Computed values

HfZrO4 (space group No. 7), strontium-for-hafnium substitution, polar orthorhombic phase, Hf and Zr in alternate (001) planes, charge 0, atom: Hf with 8 O at 1.99 to 2.58 Å, 3.7 Å from the defect; HSE06 ΔSCF on r²SCAN geometries (remark: such values missed their lab check, which had only other elements; the frozen core may make Hf's shifts 10 to 20% too large); Hf 4f core-level shift (CLS) referenced to the ideal bulk crystal: 0.17 eV
HfO2 on Si(001) with an interfacial SiO2 layer, Hf atom (bonded to 6 O at 1.97 to 2.20 Å; 4.9 Å into the amorphous HfO2 from the SiO2/HfO2 interface nearest the channel's upper face) in a stack; HSE06 ΔSCF (remark: atoms' shifts narrowly missed their lab check; one small model of the interface; a final state kept from drawing electrons into an empty level; the frozen core made Hf's shifts 21% too large in test molecules); hafnium 4f binding energy minus its average over the interior of the amorphous HfO2 layer: 0.06 eV
layer of (100)-oriented o-Hf0.5Zr0.5O2 with an amorphous SiO2 underlayer, Hf atom (bonded to 6 O at 1.99 to 2.59 Å and 1 H at 2.03 Å; bonded to the added H; 0.8 Å into the orthorhombic Hf0.5Zr0.5O2 from the interface) at an O vacancy with added 2 H (charge +2; at the interface) in a stack; r²SCAN ΔSCF on HSE06 geometries (remark: atoms' shifts narrowly missed their lab check; one small model of the interface; the alloy is an ordered stand-in; the frozen core made Hf's shifts 21% too large in test molecules); Hf 4f core-level binding-energy shift relative to the mean line inside the defect-free orthorhombic Hf0.5Zr0.5O2: 0.61 eV
m-HfO2(001) on a-SiO2, Hf atom (bonded to 6 O at 1.97 to 2.19 Å; 2.7 Å from the defect's centre; 1.7 Å into the monoclinic HfO2 from the interface) at interstitial H (charge +1; 0.2 Å into the monoclinic HfO2 from the interface) in a stack; PBEsol ΔSCF on HSE06 geometries (remark: atoms' shifts narrowly missed their lab check; one small model of the interface; the frozen core made Hf's shifts 21% too large in test molecules); Hf 4f BE shift vs. the mean BE inside defect-free m-HfO2: 0.41 eV; initial-state Hf 4f binding-energy shift with respect to the mean peak position inside the monoclinic HfO2 without the defect: 0.24 eV; screening part of the Hf 4f XPS chemical shift, measured from the mean line position within the monoclinic HfO2 with the defect absent: 0.17 eV
amorphous HfO2 between Pt(111) electrodes, Hf atom (bonded to 6 O at 2.04 to 2.50 Å and 1 N at 2.22 Å; bonded to the added N; 3.0 Å into the amorphous HfO2 from the electrode's outer plane) at interstitial N (0.9 Å outside the electrode's outer plane) in a stack; PBEsol ΔSCF on r²SCAN geometries (remark: atoms' shifts narrowly missed their lab check; one small model of the interface; the stack has a lower, rebuilt form; the shift's zero is unsure by a few tenths of an eV; the frozen core made Hf's shifts 21% too large in test molecules); Hf 4f core-level shift relative to the mean binding energy 3 to 5.5 Å from the metal in defect-free amorphous HfO2: -0.29 eV; initial-state term of ΔEB(Hf 4f) relative to the mean EB at 3–5.5 Å from the metal in defect-free amorphous HfO2: -0.02 eV; final-state contribution to the Hf 4f core-level shift relative to the average line 3 to 5.5 Å from the metal in defect-free amorphous HfO2: -0.27 eV
cubic In2O3, hafnium-for-indium substitution complexed with an aluminum-for-indium substitution, charge +1, on the In site with 6 O at 2.18 Å and the In site with 6 O at 2.13 to 2.23 Å, atom: Hf with 6 O at 2.05 to 2.18 Å, part of the defect; HSE06 ΔSCF on r²SCAN geometries (remark: such values missed their lab check, which had only other elements; the frozen core may make Hf's shifts 10 to 20% too large); Hf 4f core-level shift with respect to Hf_In in the +1 charge state: -0.02 eV
amorphous InGaZnO4 with an amorphous HfO2 overlayer, Hf atom (bonded to 6 O at 1.98 to 2.29 Å; 2.3 Å from the defect's centre; 0.5 Å into the amorphous HfO2 from the interface) at an O vacancy (charge +2; 0.9 Å into the amorphous InGaZnO4 from the interface) in a stack; HSE06 ΔSCF (remark: atoms' shifts narrowly missed their lab check; one small model of the interface; includes a wider rearrangement of the stack; the frozen core made Hf's shifts 21% too large in test molecules); Hf 4f core-electron binding energy shift (ΔCEBE), zeroed at the interior average of the amorphous HfO2 film without the defect: 0.59 eV
hexagonal La2O3, oxygen vacancy defect complexed with a hafnium-for-lanthanum substitution, charge +3, on the O site with 4 La at 2.37 to 2.45 Å, atom: Hf with 6 O at 2.12 to 2.16 Å, part of the defect; HSE06 ΔSCF on r²SCAN geometries (remark: such values missed their lab check, which had only other elements; the frozen core may make Hf's shifts 10 to 20% too large); Hf 4f core-level shift with respect to Hf_La in the +1 charge state: 0.07 eV
HfO2/SiO2 on Si0.5Ge0.5(001) strained to Si, Hf atom (bonded to 6 O at 1.98 to 2.36 Å; 3.7 Å into the amorphous HfO2 from the SiO2/HfO2 interface nearest the channel's lower face) in a stack; HSE06 ΔSCF (remark: atoms' shifts narrowly missed their lab check; one small model of the interface; the alloy is an ordered stand-in; a final state kept from drawing electrons into an empty level; the frozen core made Hf's shifts 21% too large in test molecules); hafnium 4f binding energy minus its average over the interior of the amorphous HfO2 layer: -0.23 eV
rhombohedral LaAlO3 (space group No. 167), hydrogen in an interstitial position complexed with a hafnium-for-aluminum substitution, charge 0, atom: Hf with 1 H at 1.88 Å and 6 O at 2.02 to 2.10 Å, part of the defect; HSE06 ΔSCF on r²SCAN geometries (remark: such values missed their lab check, which had only other elements; the frozen core may make Hf's shifts 10 to 20% too large); Hf 4f core-level shift with respect to Hf_Al in the +1 charge state: -0.50 eV
(010)-oriented monoclinic HfO2 between two (001)-oriented TiN electrodes with O added at an areal density of 3.7 nm⁻², Hf atom (bonded to 7 O at 2.15 to 2.28 Å and 1 N at 2.19 Å; bonded to the added N; 3.1 Å into the monoclinic HfO2(010) from the electrode's outer plane) at N on O's site (2.1 Å into the monoclinic HfO2(010) from the electrode's outer plane) in a stack; r²SCAN ΔSCF (remark: atoms' shifts narrowly missed their lab check; one small model of the interface; without the defect, a final state screened by an electron from the metal, up to 1 eV under the poorly screened one; the frozen core made Hf's shifts 21% too large in test molecules); Hf 4f core-level shift relative to the same atom in the defect-free structure: -0.21 eV
amorphous HfO2 on amorphous InGa3Zn2O8, Hf atom (bonded to 6 O at 2.04 to 2.22 Å; 5.2 Å from the defect's centre; at the interface) at an O vacancy with added N (charge +4; spin moment 1 μB; at the interface) in a stack; HSE06 ΔSCF (remark: atoms' shifts narrowly missed their lab check; one small model of the interface; the mean of any spin-split line; includes a wider rearrangement of the stack; atoms move off their sites; the frozen core made Hf's shifts 21% too large in test molecules); Hf 4f core-level shift relative to the same atom in the defect-free structure: 0.97 eV
monoclinic HfO2 (space group P21/c), Mg on Hf's site next to S on O's site, charge +2, on the O site with 3 Hf at 2.04 to 2.14 Å, atom: Hf with 6 O at 2.02 to 2.24 Å and 1 S at 2.64 Å, 2.3 Å from the defect; HSE06 ΔSCF on r²SCAN geometries (remark: such values missed their lab check, which had only other elements; the frozen core may make Hf's shifts 10 to 20% too large); Hf 4f core-level shift (CLS) referenced to the ideal bulk crystal: 0.50 eV
HfO2/Si(001) interface, Hf atom (bonded to 6 O at 2.00 to 2.21 Å; 3.8 Å from the defect's centre; 5.6 Å into the amorphous HfO2 from the interface) at an O vacancy (charge 0; 6.6 Å into the amorphous HfO2 from the interface) in a stack; PBEsol ΔSCF on HSE06 geometries (remark: atoms' shifts narrowly missed their lab check; one small model of the interface; the frozen core made Hf's shifts 21% too large in test molecules); Hf 4f core-electron binding energy shift (ΔCEBE), zeroed at the interior average of the amorphous HfO2 film without the defect: -0.41 eV; Hf 4f binding energy shift due to initial-state effects, relative to the line averaged over the interior of the amorphous HfO2 before the defect is introduced: -0.40 eV; final-state contribution to the Hf 4f core-level shift relative to the mean line inside defect-free amorphous HfO2: -0.01 eV